Compound & Symmetry & Case & Functional & Remark & Surface formation energy [J m⁻²] \\
\hline
(11$\bar{2}$0) hexagonal AlPt$_{2}$Y surface & P6$_{3}$/mmc & 10.8 Å slab & DFT-PBEsol & - & 1.63 \\
(010) monoclinic MoCaBa$_{2}$O$_{6}$ surface & C2/m & 8.8 Å slab & DFT-PBEsol & - & 0.97 \\
(001) orthorhombic ScGe$_{2}$ surface & Cmcm & 3.8 Å slab & MACE-MPA-0 (machine-learned potential) & - & 0.99 \\
(101) tetragonal AgPd$_{5}$ surface & P4/mmm & 10.7 Å slab & DFT (LDA) & doubtful: it includes the strain energy of another functional's geometry & 1.95 \\
(100) monoclinic AlLa$_{2}$Si surface & P2$_{1}$/m & 11.7 Å slab & WC & doubtful: it includes the strain energy of another functional's geometry & 1.13 \\
(11$\bar{2}$0) hexagonal Nb$_{4}$B$_{2}$SnS surface & P$\bar{6}$m2 & 8.2 Å slab & DFT-PBEsol & - & 2.70 \\
(001) orthorhombic Ti$_{3}$SiC surface & Pnma & 17.6 Å slab & DFT (r2SCAN) & - & 2.49 \\
(110) orthorhombic ZnCd$_{2}$SSe$_{2}$ surface & Cmc2$_{1}$ & 12.4 Å slab & HISS & doubtful: it includes the strain energy of another functional's geometry & 0.80 \\
(100) tetragonal ordered W$_{0.75}$Mo$_{0.25}$ surface & P4/nmm & 4.7 Å slab & hybrid DFT (HSE06) & doubtful: it includes the strain energy of another functional's geometry & 4.42 \\
(10$\bar{1}$0) rhombohedral BiGaTe$_{2}$ surface & R$\bar{3}$m & 7.6 Å slab & PET-MAD-S 1.6 (machine-learned potential) & - & 0.35 \\
(11$\bar{2}$0) NiAs-type AlP surface & - & 7.2 Å slab & DFT (r2SCAN) & - & 0.57 \\
(010) monoclinic Ta$_{4}$CN surface & C2/m & 7.7 Å slab & MACE-MPA-0 (machine-learned potential) & - & 2.72 \\
(11$\bar{2}$0) hexagonal CuAg$_{3}$ surface & P$\bar{6}$m2 & 8.4 Å slab & DFT-PBEsol & - & 1.17 \\
MoCoNi2 & I4/mmm & (100) surface, 7.0 Å film & DFT-PBEsol & - & 3.07 \\
(100) tetragonal Ga$_{2}$AgAsSe$_{2}$ surface & I$\bar{4}$m2 & 8.0 Å slab & r2SCAN+D4 & - & 0.59 \\
(100) orthorhombic ordered In$_{0.4}$Al$_{0.6}$Sb surface & Imm2 & 8.9 Å slab & sX-LDA & doubtful: it includes the strain energy of another functional's geometry & 0.62 \\
(010) triclinic Au$_{7}$Pd$_{4}$ surface & P$\bar{1}$ & 9.7 Å slab & EAM (force field) & - & 1.32 \\
(11$\bar{2}$0) CuNb$_{2}$C MAX phase surface & - & 6.2 Å slab & DFT-PBEsol & - & 2.43 \\
(001) monoclinic VHfO$_{4}$ surface & P2$_{1}$/c & 9.7 Å slab & vdW-DF & doubtful: it includes the strain energy of another functional's geometry & 1.01 \\
(100) tetragonal RuYSb$_{2}$ surface & P4/nmm & 13.0 Å slab & PET-MAD-S 1.6 (machine-learned potential) & - & 1.09 \\
(11$\bar{2}$0) trigonal ZnPd$_{2}$Mg$_{6}$ surface & P$\bar{3}$m1 & 4.6 Å slab & hybrid DFT (HSE06) & doubtful: it includes the strain energy of another functional's geometry & 0.79 \\
(110) tetragonal PaCl$_{4}$ surface & I4$_{1}$/amd & 11.7 Å slab & DFT-PBEsol & - & 0.22 \\
(0001) rhombohedral Pd$_{3}$Se$_{2}$ surface & R32 & 7.8 Å slab & DFT-PBEsol & - & 1.17 \\
(11$\bar{2}$0) hexagonal AuTi$_{4}$AsN$_{2}$ surface & P$\bar{6}$m2 & 6.1 Å slab & hybrid DFT (HSE06) & doubtful: it includes the strain energy of another functional's geometry & 1.85 \\